Computed values

* B12GeC2 (No. 8), uniaxially strained by -1.2% along [001]: DFT-PBEsol mean atomic volume 8.0 A^3/atom
* HfZrCSe (No. 160), under biaxial strain of -1.2% in the (0001) plane: DFT-PBEsol (remark: doubtful) average Fermi velocity 5.296 10⁵ m/s
* Ti3TaNi2Al6 (No. 10): DFT-PBE formation energy per atom -0.43 eV atom⁻¹
* Ru3Ir (No. 25): DFT-PBEsol unit-cell edge length a 2.700 Å, b-axis lattice constant 4.272 Å, unit-cell parameter c 4.678 Å, ρ 15.25 g/cc, average nearest-neighbor distance 2.642 Å
* Mg3Hg3Se5S (No. 8), under biaxial strain of +1.5% in the (001) plane: DFT-PBE (remark: doubtful: the gap is so narrow that the bands may be inverted) harmonic mean of the directional hole effective masses 0.141 mₑ
* Sr2PtTeO6 (No. 87), ε_biax = +1.5% in the (100) plane, all other strains zero: DFT-PBE (remark: doubtful) E(ε) − E(0) 5.642 meV atom⁻¹
* ordered Ba0.5Ca0.5TiO3 (No. 123), under biaxial strain of +3% in the (001) plane: DFT-PBEsol strain perpendicular to the (001) plane -1.666 %
* TiS2 (No. 164): PBE+D3(BJ) min. optical phonon freq. at Γ (imag. as negative) 165.5 cm⁻¹
* PbSiGe2 (No. 115): SevenNet-l3i5 (machine-learned potential) Hill shear modulus 19.77 GPa, aggregate Young's modulus Y (VRH) 53.81 GPa, C11 93.79 GPa, C12 46.68 GPa, C13 52.95 GPa, C33 87.17 GPa
* Hg2AuBi (No. 216): DFT-r2SCAN formation energy per atom 0.21 eV atom⁻¹
* GaAlO3 (No. 8), under biaxial strain of -4.5% in the (001) plane: DFT-PBEsol electron band mass 0.33 mₑ
* fcc K: DFT-r2SCAN C44 2.67 GPa
* ordered Hf0.5Zr0.25Ti0.25O2 (No. 115): DFT-HSE06 calculated electronic band gap 3.74 eV
* ordered Cd0.5Zn0.5MnSe2 (No. 6): DFT-PBE smallest first-neighbour distance of selenium 2.472 Å, maximum first-shell bond length around selenium 2.654 Å
* Ga3AlIn2N6 (No. 157), uniaxially strained by -1.5% along [1-100]: DFT-r2SCAN electron band mass 0.16 mₑ
* PdPt2Co3O6 (C2/m), at 4 GPa: DFT (LDA) density of states within about 0.4 eV of the Fermi energy 0.307 states/eV per atom